{"compound": "zincblende VN", "method": "GGA-PBE", "remark": "not the ground state; doubtful", "largest spin moment on one atom [μB]": 0.575}
{"compound": "cubic Mg3ZnO4", "space_group": "Pm-3m", "method": "GGA-PBE", "remark": "without LO-TO splitting", "highest zone-center phonon [cm⁻¹]": 506}
{"compound": "Ba2NdPaO6", "space_group": "Fm-3m", "method": "GGA-PBEsol", "remark": "doubtful", "hole mass (harmonic mean over directions) [m_e]": 6.740}
{"compound": "orthorhombic LaSO", "space_group": "Cmce", "system": "-0.75% (001) biaxial strain", "method": "r²SCAN", "longest distance from La to its first shell of neighbours [Å]": 2.424, "strain normal to the (001) plane [%]": 0.548}